Computed values

When an ordered monolayer of the thiol C12H10S (R-SH → RS* + ½ H2, R = biphenyl-4-yl) on unfunctionalized TiN(100) (molecular coverage 3.2 nm⁻², 2 per periodic cell) is calculated with BEEF-vdW on rev-vdW-DF2 geometries (remark: not checked against measurements), the energy of reaction per attached molecule starting from the unfunctionalised substrate and the gas (negative if downhill) is -1.52 eV and the surface work function prior to functionalisation is 3.15 eV. We ran optB88-vdW on rev-vdW-DF2 geometries on an ordered monolayer of the silanetriol C12H12O3Si (O-H* + R-Si(OH)3 → O-Si(OH)2R* + H2O, R = biphenyl-4-yl) on hydroxylated α-Al2O3(0001) surface with 15.3 bridging OH groups per nm² (molecular coverage 5.11 nm⁻², 2 per periodic cell) (remark: not checked against measurements; the silanes aren't cross-linked) and found that its energy of reaction per attached molecule starting from the unfunctionalised substrate and the gas (negative if downhill) is -0.09 eV. When an ordered monolayer of the carboxylic acid C19H38O2 (R-COOH → RCOO* + H*, R = octadecyl, H* on a surface anion) on bare anatase TiO2(101) slab (molecular coverage 5.17 nm⁻², 2 per periodic cell) is calculated with r2SCAN+rVV10 on rev-vdW-DF2 geometries (remark: not checked against measurements), the energy of reaction per attached molecule starting from the unfunctionalised substrate and the gas (negative if downhill) is -2.79 eV. When an ordered monolayer of the phosphonic acid C12H27O3P (R-PO(OH)2 → RPO3* + H2, R = dodecyl) on bare Au(111) (3.92 molecules per nm², 2 per cell) is calculated with r2SCAN+rVV10 on rev-vdW-DF2 geometries (remark: not checked against measurements; without the herringbone reconstruction), the energy of reaction per attached molecule starting from the unfunctionalised substrate and the gas (negative if downhill) is 0.23 eV and the surface work function prior to functionalisation is 5.30 eV. When an ordered monolayer of the alcohol C8H18O (R-OH → RO* + ½ H2, R = octyl) on bare W(110) (4.72 molecules per nm², 1 per cell) is calculated with rev-vdW-DF2 (remark: not checked against measurements), the energy of reaction per attached molecule starting from the unfunctionalised substrate and the gas (negative if downhill) is -2.13 eV, the ΔE_rxn per unit area (vs uncoated surface + gas, negative if exothermic) is -10.0 eV/nm² and the surface work function prior to functionalisation is 5.09 eV. When an ordered monolayer of the thiol C4H10S (R-SH → RS* + ½ H2, R = butyl) on bare Ru(0001) (5.29 molecules per nm², 1 per cell) is calculated with optB88-vdW on rev-vdW-DF2 geometries (remark: not checked against measurements), the energy of reaction per attached molecule starting from the unfunctionalised substrate and the gas (negative if downhill) is -2.41 eV. When an ordered monolayer of the alcohol C10H5F17O (R-OH → RO* + H*, R = 1H,1H,2H,2H-perfluorodecyl, H* on a surface anion) on pristine m-HfO2(-111) (molecular coverage 2.29 nm⁻², 1 per periodic cell) is calculated with optB88-vdW on rev-vdW-DF2 geometries (remark: not checked against measurements), the energy of reaction per attached molecule starting from the unfunctionalised substrate and the gas (negative if downhill) is -2.80 eV. We ran BEEF-vdW on rev-vdW-DF2 geometries on an ordered monolayer of the amine C12H27N (R-NH2 → RNH2*, R = dodecyl) on adsorbate-free Co(0001) surface (molecular coverage 4.76 nm⁻², 1 per periodic cell) (remark: not checked against measurements) and found that its energy of reaction per attached molecule starting from the unfunctionalised substrate and the gas (negative if downhill) is -1.15 eV and its surface work function prior to functionalisation is 5.14 eV. When an ordered monolayer of the amine C8H19N (R-NH2 → RNH2*, R = octyl) on pristine m-ZrO2(-111) (molecular coverage 4.51 nm⁻², 2 per periodic cell) is calculated with BEEF-vdW on rev-vdW-DF2 geometries (remark: not checked against measurements), the energy of reaction per attached molecule starting from the unfunctionalised substrate and the gas (negative if downhill) is -1.05 eV. When an ordered monolayer of the carboxylic acid C12H24O3 (R-COOH → RCOO* + ½ H2, R = 11-hydroxyundecyl) on adsorbate-free Mo(110) surface (molecular coverage 4.09 nm⁻², 2 per periodic cell) is calculated with optB88-vdW on rev-vdW-DF2 geometries (remark: not checked against measurements; a carboxylate has bent over, and binds through its carbon too), the energy of reaction per attached molecule starting from the unfunctionalised substrate and the gas (negative if downhill) is -3.66 eV. We ran r2SCAN+rVV10 on rev-vdW-DF2 geometries on an ordered monolayer of the thiol C12H10S (R-SH → RS* + ½ H2, R = biphenyl-4-yl) on adsorbate-free Pt(111) surface (molecular coverage 4.28 nm⁻², 2 per periodic cell) (remark: not checked against measurements) and found that its energy of reaction per attached molecule starting from the unfunctionalised substrate and the gas (negative if downhill) is -2.22 eV and its surface work function prior to functionalisation is 5.84 eV. When an ordered monolayer of the phosphonic acid C11H25O4P (R-PO(OH)2 → RPO3H* + H*, R = 11-hydroxyundecyl, H* on a surface anion) on unfunctionalized Cu2O(111) (molecular coverage 3.23 nm⁻², 1 per periodic cell) is calculated with rev-vdW-DF2 (remark: not checked against measurements; a non-stoichiometric surface may be more stable; includes a rearrangement of the surface), the energy of reaction per attached molecule starting from the unfunctionalised substrate and the gas (negative if downhill) is -3.02 eV and the ΔE_rxn per unit area (vs uncoated surface + gas, negative if exothermic) is -9.7 eV/nm². We ran optB88-vdW on rev-vdW-DF2 geometries on an ordered monolayer of the thiol C6H6S (R-SH → RS* + ½ H2, R = phenyl) on bare Cu(111) (5.21 molecules per nm², 2 per cell) (remark: not checked against measurements; without the metal adatoms that real thiolates bind) and found that its energy of reaction per attached molecule starting from the unfunctionalised substrate and the gas (negative if downhill) is -1.20 eV. We ran rev-vdW-DF2 on an ordered monolayer of the phosphonic acid C12H24F3O3P (R-PO(OH)2 → RPO3H* + H*, R = 12,12,12-trifluorododecyl, H* on a surface anion) on pristine m-WO3(001) (molecular coverage 3.69 nm⁻², 2 per periodic cell) (remark: not checked against measurements; protons moved, so the layer isn't quite the equation's product) and found that its energy of reaction per attached molecule starting from the unfunctionalised substrate and the gas (negative if downhill) is -2.88 eV and its ΔE_rxn per unit area (vs uncoated surface + gas, negative if exothermic) is -10.6 eV/nm². We ran r2SCAN+rVV10 on rev-vdW-DF2 geometries on an ordered monolayer of the aminosilane C15H35NOSi (O-H* + R-SiMe2(NMe2) → O-SiMe2R* + HNMe2, R = 11-hydroxyundecyl) on silanol-terminated alpha-quartz SiO2(0001) (9.7 OH nm⁻², all geminal) (molecular coverage 1.95 nm⁻², 2 per periodic cell) (remark: not checked against measurements) and found that its energy of reaction per attached molecule starting from the unfunctionalised substrate and the gas (negative if downhill) is -1.33 eV. We ran BEEF-vdW on rev-vdW-DF2 geometries on an ordered monolayer of the thiol C6H6S (R-SH → RS* + ½ H2, R = phenyl) on bare Ag(111) (3.47 molecules per nm², 1 per cell) (remark: not checked against measurements; without the metal adatoms that real thiolates bind) and found that its energy of reaction per attached molecule starting from the unfunctionalised substrate and the gas (negative if downhill) is -0.54 eV. When an ordered monolayer of the phosphonic acid C18H39O3P (R-PO(OH)2 → RPO3H* + ½ H2, R = octadecyl) on adsorbate-free Ta(110) surface (molecular coverage 4.35 nm⁻², 1 per periodic cell) is calculated with rev-vdW-DF2 (remark: not checked against measurements), the energy of reaction per attached molecule starting from the unfunctionalised substrate and the gas (negative if downhill) is -4.47 eV, the ΔE_rxn per unit area (vs uncoated surface + gas, negative if exothermic) is -19.4 eV/nm² and the surface work function prior to functionalisation is 5.04 eV. We ran r2SCAN+rVV10 on rev-vdW-DF2 geometries on an ordered monolayer of the phosphonic acid C4H11O3P (R-PO(OH)2 → RPO3H* + H*, R = butyl, H* on a surface anion) on bare wurtzite ZnO(10-10) (2.98 molecules per nm², 1 per cell) (remark: not checked against measurements) and found that its energy of reaction per attached molecule starting from the unfunctionalised substrate and the gas (negative if downhill) is -3.81 eV.